Computed values

LDA gives manganese tetraboride (MnB$_{4}$) in #71 a net magnetization of 0.09 Bohr magnetons per atom. PBEsol gives CoPt$_{3}$Mn$_{4}$ in #12 (remark: not the ground state) a D(E) averaged from about 0.2 eV below to about 0.2 eV above E$_{F}$ of 1.090 states/eV per atom, a spin polarization near E$_{F}$ of 21.40 % and a largest local magnetic moment (spin contribution) of 3.304 μ_B. HSE06 gives GaAl$_{2}$P$_{3}$ in #9 a min. Al–1NN distance of 2.366 Å and a maximum distance from Al to its first-shell neighbors of 2.368 Å. r2SCAN gives Au7Al3 in C2/m (remark: doubtful: this method may have relaxed the cell to another structure than the given one) a D(E) averaged from about 0.2 eV below to about 0.2 eV above E$_{F}$ of 0.229 states/eV per atom. PBEsol predicts that Al3BAs3Sb in Amm2 (-3% uniaxial strain along [001]) has an energy relative to the unstrained structure of 5.057 meV per atom and a σ (uniaxial, tension positive) of -2.377 GPa. PET-MAD-S 1.6 (machine-learned potential) gives Rb$_{2}$VSeCl$_{5}$ in #107 a K$_{0}$ of 17 GPa. LDA gives V3PtB4 in Pmmm (remark: doubtful: it includes the strain energy of another functional's geometry) an E$_{form}$ of -0.73 eV per atom. HSE12 predicts that LaMnSiN in P4/nmm (spins alternating (001) planes) has a net magnetization of 0.00 Bohr magnetons per atom.